| Crystal | Symmetry | Method | Remark | Formation energy [eV per atom] |
|---|---|---|---|---|
| HfTiNbZn | P4mm | mBEEF | - | -0.1 |
| B4AlSb3As2 | Imm2 | DFT (r2SCAN) | - | 0.2 |
| TaNbRh2Pt2Zn2 | C222 | DFT-PBEsol | - | -0.6 |
| HfZr$_{5}$N$_{6}$ | P4/mmm | DFT (r2SCAN) | - | -1.9 |
| Ge4As7N | R3 | PET-OMat-S (machine-learned potential) | - | 0.2 |
| AgGaCl$_{4}$ | I$\bar{4}$ | hybrid DFT (HSE06) | - | -1.1 |
| LiVN$_{2}$ | I$\bar{4}$2d | DFT (r2SCAN) | - | -1.0 |
| LaY$_{5}$Al$_{4}$ | P4/mmm | DFT (r2SCAN) | - | -0.4 |
| Mn$_{4}$Pd$_{3}$Cu | P4/mmm | PET-OMat-S (machine-learned potential) | not the ground state | -0.1 |
| YAuZnAl2 | I4mm | DFT (r2SCAN) | - | -0.6 |
| Y4GePTe2 | P2/m | PET-OMat-S (machine-learned potential) | - | -1.4 |
| WNbC2 | Pmm2 | r²SCAN-L | - | -0.2 |
| BeAu$_{2}$SiS$_{4}$ | I$\bar{4}$ | DFT (r2SCAN) | - | -0.5 |
| SrZnHgAl$_{2}$ | Cmcm | hybrid DFT (HSE06) | - | -0.3 |
| SnGe$_{2}$Br$_{6}$ | C2/m | rSCAN | doubtful: it includes the strain energy of another functional's geometry | -0.7 |
| BaCuSn | P$\bar{6}$m2 | OFR2 | - | -0.4 |
| BeHgTe4Zn2 | I-4, no. 82 | hybrid DFT (HSE06) | - | -0.5 |
| Ba$_{2}$ScAuO$_{6}$ | Fm$\bar{3}$m | RPA@r²SCAN | - | -2.3 |
| LiBeAs | P4/nmm | MS-B86bl | - | -0.5 |
| ZrAl2Si | Cmcm | hybrid DFT (HSE06) | - | -0.5 |
| YTaGa | P4/nmm | SevenNet-l3i5 (machine-learned potential) | - | -0.2 |
| SrAg2SiSSe3 | P1 | DFT-PBEsol | - | -0.8 |
| W3MoS7O | Pm | r²SCAN+D3(BJ) | - | -1.1 |
| In$_{5}$SnBi$_{2}$SbTe | P1 | DFT-PBEsol | - | 0.0 |
| Pd$_{2}$GaAl$_{2}$ | P$\bar{3}$m1 | r²SCAN+D3(BJ) | - | -0.7 |
| Hf3N4 | Fd-3m | mBEEF | - | -1.8 |
| AuCl3Cs3K | P4/mmm, no. 123 | hybrid DFT (HSE06) | - | -1.6 |
| W10AgAu | C2/m | DFT (LDA) | doubtful: it includes the strain energy of another functional's geometry | 0.3 |
| Zr$_{2}$ZnN | P6$_{3}$/mmc | revTPSS | doubtful: it includes the strain energy of another functional's geometry | -1.0 |
| MoPd | Pmma | DFT (LDA) | - | -0.1 |
| Zr$_{2}$Ti$_{3}$WC$_{6}$ | P4/mmm | DFT (r2SCAN) | - | -0.8 |
| Si$_{2}$GeGa | Cm | hybrid DFT (HSE06) | - | 0.3 |